Computed values

Compound, Symmetry, System, Functional, Remark, Result
Co₂RuSi₆, P-3m1, +2% (11-20) biaxial strain, MACE-MPA-0 (machine-learned potential), -, strain energy 6.523 meV per atom; half-trace of the in-plane stress tensor (compression negative) 3.675 GPa
GaInN₂, P3m1, +2% (0001) biaxial strain, GGA-PBE, -, strain energy 9.056 meV per atom; half-trace of the in-plane stress tensor (compression negative) 5.183 GPa
AlN (aluminium nitride), -, [0001] axis strained uniaxially by +0.5%, SevenNet-l3i5+D3(BJ) (machine-learned potential), -, strain energy 0.249 meV per atom; applied uniaxial stress (σ > 0 for tension) 1.530 GPa
CsCl-type IrLu, -, -0.5% (001) biaxial strain, GGA-PBEsol, -, strain energy 0.841 meV per atom; half-trace of the in-plane stress tensor (compression negative) -1.212 GPa
GeO₇SiY₂, Cm, -0.75% (010) biaxial strain, GGA-PBE, -, strain energy 1.105 meV per atom; half-trace of the in-plane stress tensor (compression negative) -1.532 GPa
Br₂CsISn, Amm2, [001] axis strained uniaxially by +1%, GGA-PBEsol, -, strain energy 0.268 meV per atom; applied uniaxial stress (σ > 0 for tension) 0.219 GPa
Sn3GeSi, R3m, -1% biaxial strain in the (0001) plane, GFN1-xTB (tight binding), -, strain energy 1.784 meV per atom; half-trace of the in-plane stress tensor (compression negative) -0.796 GPa
SiO₂ (silicon(IV) oxide), C222₁, -1% (001) biaxial strain, GGA-PBEsol, -, strain energy 0.633 meV per atom; half-trace of the in-plane stress tensor (compression negative) -0.803 GPa
HfWMo2N4, P2/m, +1.5% biaxial strain in the (100) plane, SevenNet-l3i5 (machine-learned potential), -, strain energy 7.938 meV per atom; half-trace of the in-plane stress tensor (compression negative) 8.017 GPa
Al₂GaInN₄, P-42m, "+1.6% strain along the [001] axis, no transverse cell relaxation", PET-OMat-S (machine-learned potential), -, strain energy 2.341 meV per atom; applied uniaxial stress (σ > 0 for tension) 3.829 GPa
AgCuGa2Se4, I-4, -1% biaxial strain in the (001) plane, GGA-PBE, -, strain energy 0.995 meV per atom; half-trace of the in-plane stress tensor (compression negative) -0.649 GPa
GeO₆SnZn₂, R3, "biaxially strained by +3% in the (0001) plane, cell otherwise fixed", GGA-PBE, doubtful, strain energy 26.01 meV per atom